{"formula": "gaseous TeOF2", "case": "name: difluorooxotellurium", "xc": "PBE0-D3(BJ)//ωB97X-D3(BJ)", "remark": "this method's mean absolute error is over its lab check's limit", "adiabatic electron affinity EA_ad [eV]": 2.13}
{"formula": "gaseous Fe(dmbd)", "case": "name: (2,3-dimethylbutadiene)iron", "xc": "ωB97M-V//ωB97X-D3(BJ)", "remark": "not checked against measurements; a ground state's spin is unsure; the ion may have a lower form", "adiabatic electron affinity EA_ad [eV]": 0.48, "anion vertical electron detachment energy (VEDE) [eV]": 0.87}
{"formula": "gaseous GaH2(NHMe)", "case": "name: dihydrido(methylamido)gallium", "xc": "CCSD(T)//ωB97X-D3(BJ)", "remark": "not checked against measurements; the ion is at best metastable", "adiabatic electron affinity EA_ad [eV]": -0.14, "anion vertical electron detachment energy (VEDE) [eV]": 0.60}
{"formula": "gaseous tBu", "case": "name: tert-butyl radical", "xc": "PBE0-D3(BJ)//ωB97X-D3(BJ)", "remark": "this method's mean absolute error is over its lab check's limit; the ion is at best metastable", "adiabatic electron affinity EA_ad [eV]": -0.24}
{"formula": "gaseous ZrF3(PH3)", "case": "name: trifluoro(phosphine)zirconium", "xc": "ωB97M-V//ωB97X-D3(BJ)", "remark": "not checked against measurements; a ground state's spin is unsure", "adiabatic electron affinity EA_ad [eV]": 0.58}
{"formula": "gaseous Te2", "case": "name: ditellurium", "xc": "B2GP-PLYP-D3(BJ)//ωB97X-D3(BJ)", "adiabatic electron affinity EA_ad [eV]": 2.08}
{"formula": "gaseous RhI", "case": "name: rhodium monoiodide", "xc": "r²SCAN-D4//ωB97X-D3(BJ)", "remark": "not checked against measurements", "adiabatic electron affinity EA_ad [eV]": 1.67}
{"formula": "gaseous Ni(C2Me2)(CO)2", "case": "name: (2-butyne)dicarbonylnickel", "xc": "ωB97M-V//ωB97X-D3(BJ)", "remark": "not checked against measurements; more diffuse functions might bind the anion more; the ion is at best metastable", "adiabatic electron affinity EA_ad [eV]": -0.09, "anion vertical electron detachment energy (VEDE) [eV]": 0.06}
{"formula": "gaseous Ni(OAc)", "case": "name: (acetato)nickel", "xc": "CCSD(T)//ωB97X-D3(BJ)", "remark": "not checked against measurements; a ground state's spin is unsure", "adiabatic electron affinity EA_ad [eV]": 0.50, "anion vertical electron detachment energy (VEDE) [eV]": 1.09}
{"formula": "gaseous thd", "case": "name: the neutral radical of the 2,2,6,6-tetramethyl-3,5-heptanedionato ligand", "xc": "ωB97M-V//ωB97X-D3(BJ)", "adiabatic electron affinity EA_ad [eV]": 2.81}
{"formula": "gaseous BHCl2", "case": "name: dichloroborane", "xc": "PBE0-D3(BJ)//ωB97X-D3(BJ)", "remark": "not checked against measurements", "adiabatic electron affinity EA_ad [eV]": 0.33, "anion vertical electron detachment energy (VEDE) [eV]": 1.32}
{"formula": "gaseous Fe(CO)2(NO)", "case": "name: dicarbonyl(nitrosyl)iron", "xc": "B2GP-PLYP-D3(BJ)//ωB97X-D3(BJ)", "remark": "not checked against measurements; a ground state's spin is unsure", "adiabatic electron affinity EA_ad [eV]": 1.90}